First-principles data

Crystal & Space group & System & Functional & Remark & Surface formation energy [J m-2] \\
\hline
TlAsF6 & R-3 & (11-20) surface, 11.3 Å film & PBEsol & - & 0.07 \\
orthorhombic V5Ru6Zn & Cmmm & (010) surface, 12.6 Å thick film & SG4 & doubtful: it includes the strain energy of another functional's geometry & 3.08 \\
orthorhombic MnAl2Ge & Cmcm & (001) surface, 11.8 Å thick film & PBEsol & - & 1.65 \\
hexagonal WCo & P63/mmc & (10-10) surface, 4.1 Å thick film & PBEsol & - & 3.51 \\
LaCu2GaGe & P4/nmm & (100) surface, 8.4 Å film & r2SCAN+SOC & doubtful: it includes the strain energy of another functional's geometry & 1.38 \\
monoclinic Zr3NbBi & C2/m & (100) surface, 10.9 Å thick film & SevenNet-0 (machine-learned potential) & - & 1.35 \\
CsNa2H3 & Immm & (100) surface, 8.2 Å film & BLYP+SOC & doubtful: it includes the strain energy of another functional's geometry & 0.19 \\
tetragonal WIr2In & P4/mmm & (110) surface, 4.0 Å thick film & r2SCAN+SOC & - & 2.35 \\
orthorhombic Ti3SiC & Pnma & (001) surface, 11.8 Å thick film & r2SCAN & - & 2.49 \\
tetragonal Ba2MgAu & P4/mmm & (110) surface, 11.4 Å thick film & SCAN+rVV10 & doubtful: it includes the strain energy of another functional's geometry & 0.51 \\
Al2PSb & Pmc21 & (110) surface, 10.6 Å film & LDA & doubtful: it includes the strain energy of another functional's geometry & 0.71 \\
tetragonal Sc3Ru2Pt & P4/mmm & (101) surface, 12.2 Å thick film & HSEsol & doubtful: it includes the strain energy of another functional's geometry & 2.36 \\
Fe2HfSi2 & Pbcm & (010) surface, 6.9 Å film & SevenNet-l3i5 (machine-learned potential) & - & 2.34 \\
tetragonal Al2SiSe & I-42d & (110) surface, 10.1 Å thick film & HSE06 & doubtful: it includes the strain energy of another functional's geometry & 0.75 \\
rhombohedral Pd2AgCuIn & R3m & (11-20) surface, 7.2 Å thick film & PET-OMAD-S (machine-learned potential) & - & 1.07 \\
Ba6Mg2In & Fmmm & (100) surface, 9.1 Å film & SG4 & doubtful: it includes the strain energy of another functional's geometry & 0.41 \\